Computed values

We ran SevenNet-0 (machine-learned potential) on GaO6Sc3 (R3) and found that its heat of formation is -3.12 eV/atom.
We ran PET-MAD-S 1.6 (machine-learned potential) on AsGaInP (Pmn21) and found that its heat of formation is -0.41 eV/atom.
When a two-dimensional crystal of BrFe2P (P4mm) (1-layer-thick film) is calculated with DFT-LDA (remark: doubtful: it includes the strain energy of another functional's geometry), the heat of formation is -0.02 eV/atom.
When AlGaIn10N12 (I-42m) is calculated with DFT-LDA (remark: doubtful: it includes the strain energy of another functional's geometry), the heat of formation is -0.35 eV/atom.
We ran GGA-PBE on AlGaN2 (Pmn21) and found that its heat of formation is -0.94 eV/atom.
When Al2AsBGa3Sb5 (Cm) is calculated with PBE+D3 (remark: doubtful: it includes the strain energy of another functional's geometry), the heat of formation is -0.03 eV/atom.
When AsINi2 (P-6m2) is calculated with GGA-PBE, the heat of formation is 0.01 eV/atom.
When GeO8Si2Sn (Pm) is calculated with DFT-LDA (remark: doubtful: it includes the strain energy of another functional's geometry), the heat of formation is -2.48 eV/atom.
Experimentally, Li2Se (Fm-3m) has a formation enthalpy of -425.9 kJ/mol, or -1.471 eV/atom (298.15 K, bomb calorimetry). When antifluorite Li2Se (Fm-3m) is calculated with PET-OMat-S (machine-learned potential), the heat of formation is -1.27 eV/atom.
When Al2In3N8ScY2 (Pm) is calculated with vdW-DF (remark: doubtful: it includes the strain energy of another functional's geometry), the heat of formation is -0.92 eV/atom.
Measurements on Sb2Te3 (R-3m) find a formation enthalpy of -56.5 kJ/mol (rhombohedral, 298 K). We ran PBE+D3 on Sb2Te3 (R-3m) (remark: doubtful: it includes the strain energy of another functional's geometry) and found that its heat of formation is -0.13 eV/atom.
When GeSi3 (Fmm2) is calculated with GGA-PBEsol, the heat of formation is 0.12 eV/atom.
We ran PET-MAD-S 1.6 (machine-learned potential) on AsSe3Sn (R-3) (remark: doubtful: it includes the strain energy of another functional's geometry) and found that its heat of formation is -0.15 eV/atom.
We ran DFT-LDA on C7Si5 (P1) and found that its heat of formation is 0.68 eV/atom.
When Al6Ca3O13Sr (R3m) is calculated with GGA-PBEsol, the heat of formation is -3.06 eV/atom.
When WRuN (P4/nmm) is calculated with MACE-MPA-0 (machine-learned potential), the heat of formation is -0.12 eV/atom.